Computed values

amorphous In-Ga oxide (In:Ga = 2:1), Ga atom (with a share of the trapped electrons; neighbours O at 1.82, 1.86, 1.92 and 1.94 Å; nearest metal In at 3.01 Å; 1.99 Å from the defect) at an O vacancy (charge 0; the missing O was bonded to 1 In and 2 Ga; nearest metals Ga at 1.7 Å, Ga at 2.0 Å, In at 2.4 Å, In at 2.9 Å and Ga at 3.7 Å) by LAK on r2SCAN geometries (remark: such values missed their lab check; a learned potential made the glass; it may ionize in a larger cell) -> ⁷¹Ga quadrupolar coupling constant C_Q 14.2 MHz, EFG asymmetry parameter η 0.84
a-InGaZnO (In:Ga:Zn = 2:3:1), Ga atom (bonded to 4 O; 3.98 Å from the defect) at an O vacancy (charge 0; the missing O was bonded to 1 In and 2 Ga; nearest metals Ga at 1.5 Å, In at 1.9 Å, Ga at 2.4 Å, Ga at 3.3 Å and Ga at 3.7 Å) by LAK on r2SCAN geometries (remark: such values missed their lab check; a learned potential made the glass) -> ⁷¹Ga quadrupolar coupling constant C_Q 27.1 MHz
a-InGaZnO (In:Ga:Zn = 1:4:1), Ga atom (bonded to 5 O; 3.88 Å from the defect) at interstitial H (charge -1; as H on metal; nearest metals Ga at 1.7 Å, Zn at 1.8 Å, Ga at 2.8 Å, Ga at 3.0 Å and Ga at 3.1 Å) by HSE06 on r2SCAN geometries (remark: such values missed their lab check; a learned potential made the glass; usually not the lowest form at this charge) -> ⁷¹Ga quadrupolar coupling constant C_Q -18.4 MHz
amorphous Ga-Zn oxide (Ga:Zn = 5:1), Ga atom (bonded to 5 O; 3.54 Å from the defect) at an O vacancy holding one H (charge +1; as H on metal; the missing O was bonded to 3 Ga; nearest metals Ga at 1.6 Å, Ga at 2.0 Å, Ga at 3.0 Å, Ga at 3.1 Å and Zn at 3.3 Å) by DFT-r2SCAN (remark: such values missed their lab check; a learned potential made the glass; includes a lasting rearrangement of the glass) -> ⁷¹Ga quadrupolar coupling constant C_Q 26.0 MHz, EFG asymmetry parameter η 0.40
amorphous Ga₂O₃, Ga atom (bonded to 4 O; 3.27 Å from the defect) at an O vacancy holding one H (charge -1; as H on metal; the missing O was bonded to 3 Ga; nearest metals Ga at 1.6 Å, Ga at 1.9 Å, Ga at 2.1 Å, Ga at 3.2 Å and Ga at 3.4 Å) by LAK on r2SCAN geometries (remark: such values missed their lab check; a learned potential made the glass; metals trap two of the electrons) -> ⁷¹Ga quadrupolar coupling constant C_Q 9.4 MHz
a-GaZnO (Ga:Zn = 2:1), Ga atom (bonded to 4 O; 1.97 Å from the defect) at an O vacancy with two H 3.4 and 5.8 Å away (charge +2; as one H on metal and a hydroxyl; the missing O was bonded to 2 Ga and 1 Zn; the metals nearest to the vacant site are Ga at 1.7 Å, Ga at 2.0 Å, Zn at 2.2 Å, Ga at 3.3 Å and Zn at 3.4 Å) by HSE06 on r2SCAN geometries (remark: such values missed their lab check; a learned potential made the glass; includes a lasting rearrangement of the glass) -> ⁷¹Ga quadrupolar coupling constant C_Q -17.7 MHz
a-InGaO (In:Ga = 1:1), Ga atom (bonded to 4 O; 2.78 Å from the defect) at interstitial H (charge +1; as a hydroxyl; nearest metals In at 2.5 Å, In at 2.6 Å, In at 2.7 Å, Ga at 2.8 Å and Ga at 2.8 Å) by LAK on r2SCAN geometries (remark: such values missed their lab check; a learned potential made the glass; includes a lasting rearrangement of the glass) -> ⁷¹Ga quadrupolar coupling constant C_Q 17.5 MHz
a-InGaZnO (In:Ga:Zn = 1:2:1), Ga atom (bonded to 5 O at 1.82 to 2.28 Å), defect-free, quenched sample 6 by HSE06 on r2SCAN geometries (remark: such values missed their lab check; a learned potential made the glass; the sign means little, as η is near 1) -> ⁷¹Ga quadrupolar coupling constant C_Q 26.8 MHz
amorphous In-Ga-Zn oxide (In:Ga:Zn = 3:2:1), Ga atom (bonded to 4 O at 1.83 to 1.92 Å), defect-free, quenched sample 8 by DFT-r2SCAN (remark: such values missed their lab check; a learned potential made the glass) -> ⁷¹Ga quadrupolar coupling constant C_Q 19.0 MHz, EFG asymmetry parameter η 0.76
amorphous Ga-Zn oxide (Ga:Zn = 1:1), Ga atom (bonded to 4 O; 3.45 Å from the defect) at interstitial H (charge +1; as a hydroxyl; nearest metals Zn at 2.4 Å, Zn at 2.4 Å, Zn at 2.6 Å, Ga at 2.7 Å and Zn at 2.7 Å) by HSE06 on r2SCAN geometries (remark: such values missed their lab check; a learned potential made the glass; includes a lasting rearrangement of the glass) -> ⁷¹Ga quadrupolar coupling constant C_Q -21.3 MHz
a-InGaZnO (In:Ga:Zn = 1:3:2), Ga atom (bonded to 4 O; 3.16 Å from the defect) at an O vacancy holding one H (charge -1; as H on metal; the missing O was bonded to 2 Ga and 1 Zn; nearest metals Ga at 1.6 Å, Zn at 1.7 Å, Ga at 1.9 Å, Ga at 2.9 Å and Zn at 3.4 Å) by HSE06 on r2SCAN geometries (remark: such values missed their lab check; a learned potential made the glass; it may ionize in a larger cell; metals trap two of the electrons, and in HSE06 such forms are almost never as stable as charge +1) -> ⁷¹Ga quadrupolar coupling constant C_Q 8.9 MHz
a-InGaZnO (In:Ga:Zn = 1:3:6), Ga atom (bonded to 4 O; 3.42 Å from the defect) at an O vacancy (charge +2; the missing O was bonded to 1 Ga and 3 Zn; nearest metals Ga at 2.0 Å, Zn at 2.1 Å, Zn at 2.7 Å, Zn at 2.8 Å and Ga at 3.4 Å) by DFT-r2SCAN (remark: such values missed their lab check; a learned potential made the glass) -> ⁷¹Ga quadrupolar coupling constant C_Q -12.1 MHz, EFG asymmetry parameter η 0.42